Simulation summary

| compound | symmetry | case | expt. | functional | remark | result |
|---|---|---|---|---|---|---|
| monoclinic La4BBrCl4(010) surface | No. 12 | 8.2 Å thick film | - | hybrid DFT (HSE06) | - | near-Fermi-level density of states (DOS, window half-width ≈ 0.2 eV) 0.455 states/eV per atom |
| trigonal W2Mo2STe7 | No. 156 | Sn_W (next to 6 Te), substituted fraction x = 1/6 | - | rVV10 | doubtful: the moment doesn't fit the electron count, so bands are partly filled on this k-mesh | total spin moment per cell 0.998 μB; maximum site-projected spin moment 0.271 μB |
| rocksalt lead sulfide(110) surface | - | 6.3 Å thick film | - | MACE-MPA-0 (machine-learned potential) | - | surface energy 0.48 J m⁻² |
| padmaite (PdBiSe) | - | - | - | AM05 | - | near-Fermi-level density of states (DOS, window half-width ≈ 0.4 eV) 0.420 states/eV per atom |
| monoclinic Rb2VF2Cl4 | No. 12 | - | - | PBEsol+DMFT | - | long-time d-shell moment in the paramagnet (maximum over sites) 1.064 μB; largest instantaneous d-shell magnetic moment 1.589 μB |
| cubic barium zirconate | - | Br_O, substituted fraction x = 1/24 | undoped BaZrO3 (cubic perovskite, Pm-3m): band gap = 5.3 eV | DSH | - | computed largest spacing between adjacent energy levels near the Fermi level 4.428 eV; maximum site-projected spin moment 0.150 μB |
| tetragonal Au2AgAl | No. 123 | neutral Al_Au, 32-atom supercell | - | DFT (r2SCAN) | - | near-Fermi-level density of states (DOS, window half-width ≈ 0.4 eV) 0.272 states/eV per atom |
| Sr3Pd3Si | P-1 | neutral Pd vacancy (next to 3 Si), 28-atom cell | - | HSEsol | - | near-Fermi-level density of states (DOS, window half-width ≈ 0.4 eV) 0.402 states/eV per atom |
| Sc4RhAu2Ag | R-3m | (10-10) surface, 6.8 Å film | - | DFT (PBEsol) | - | surface energy 1.45 J m⁻² |
| Ga6Te2Se3S | Cm | sheet, 1 layer | - | revTPSS | doubtful | electron affinity (EA) 3.66 eV |
| cubic hafnium disulfide | No. 227 | neutral O_i, S-rich limit, 24-atom supercell | - | SevenNet-l3i5 (machine-learned potential) | - | defect formation enthalpy ΔH_f -0.67 eV |
| orthorhombic indium sulfide(100) surface | No. 44 | 11.8 Å thick film | - | hybrid DFT (HSE06) | - | valence band maximum below the vacuum level 7.15 eV |